Au2Mg2Zn (P4/mbm) by r2SCAN -> field gradient Vzz (Au) 6.53 ×10²¹ V/m², field gradient's asymmetry (Au) 0.32
AgSSeY (P21) by HSE06 with spin–orbit coupling -> undoped Seebeck coefficient (900 K) -112 μV/K
AuLa (Pnma) by r2SCAN -> quadrupole coupling size (Au) 198 MHz, highest NQR line (Au) 108 MHz
Al2AuPtSr (P4/nmm) by r2SCAN -> field gradient Vzz (Pt) -2.21 ×10²¹ V/m², field gradient's asymmetry (Pt) 0.00
CFe6Ga2 (P4/mmm) by r2SCAN with spin–orbit coupling -> magnetic anisotropy constant 0.25 MJ/m³, magnetic anisotropy energy 0.027 meV per magnetic atom, magnetic anisotropy field 1.0 T, magnetic hardness parameter 0.90, bound on the energy product 77 kJ/m³
BBaNaO3 (C2/m), T/K = 300 by r2SCAN -> four phonon percent of heat carrying phonons scattering 11, tunnelling percent of conductivity 15
Ag3MnPd12 (P4/mmm) by r2SCAN with spin–orbit coupling -> orbital moments (spins along c, Mn) 0.014 μB, orbital moments (spins along a, Mn) 0.015 μB
Ru3SnTa2 (Pmmm) by r2SCAN -> mean Bader basin volume (Ta) 13.3 Å³, mean Bader basin volume (Ru) 17.8 Å³, mean Bader basin volume (Sn) 15.9 Å³